{"formula": "Ir7TcN16", "sg": "P1", "xc": "r2SCAN meta-GGA", "largest site-resolved magnetic moment [μB]": 1.11, "μ_0M_s [T]": 0.00, "energy change from FM to the most stable non-FM ordering [meV per magnetic atom]": -20}
{"formula": "Nd2Rh4In3", "sg": "Cmce", "case": "(110) face", "xc": "r2SCAN meta-GGA", "workfunction [eV]": 3.7}
{"formula": "ordered Mg0.75Cd0.25S", "sg": "R-3m", "xc": "r²SCAN+rVV10", "mean atomic volume [A^3/atom]": 18}
{"formula": "Li2HgSiO4", "sg": "I-42m", "xc": "G₀W₀@r²SCAN", "one-shot GW band gap [eV]": 3.49}
{"formula": "Lu2WO6", "sg": "P2/c", "xc": "r²SCAN+rVV10", "magnetic moment per atom [μB/atom]": 0.0}
{"formula": "Y3Si6N11", "sg": "P4bm", "xc": "r2SCAN meta-GGA", "mean atomic volume [A^3/atom]": 12}
{"formula": "LiSnBr3", "sg": "R3c", "case": "(10-14) face", "xc": "r²SCAN+rVV10", "surface energy σ [J/m2]": 0.2}
{"formula": "Sc3InS", "sg": "Pnma", "case": "(101) face", "xc": "RPBE", "RPBE-calculated hydrogen adsorption energy ΔE_H* [eV]": -1.16}
{"formula": "CuBe2GaTe4", "sg": "I-42m", "xc": "HSEsol", "magnetic moment per atom [μB/atom]": 0.0}
{"formula": "MgAlBO4", "sg": "Pnma", "xc": "HSE06 hybrid DFT", "n-type Fermi surface complexity factor N_v*K* from HSE06": 1, "m_e* (HSE06, lightest direction) [mₑ]": 0.45, "largest principal electron effective mass (HSE06) [mₑ]": 0.52, "smallest HSE06 direct gap between the first and second conduction bands near the band edge [eV]": 1.52, "assured Fermi surface complexity factor for electrons from HSE06": 1, "assured electron DOS mass m_de calculated with the HSE06 hybrid functional [mₑ]": 0.47}
{"formula": "Zr2Ta2C3", "sg": "C2/m", "case": "C self-interstitial (C_{i})", "xc": "r2SCAN meta-GGA", "E_b of one added C atom [eV]": 0.74, "effective volume of one added carbon atom [Å³]": -0.6, "M_tot(host cell + one C atom) − M_tot(host cell) [μB]": 0.00}
{"formula": "Y2MoO5", "sg": "Pnma", "xc": "HSE06 hybrid DFT", "theoretical E_g (direct) [eV]": 2.83}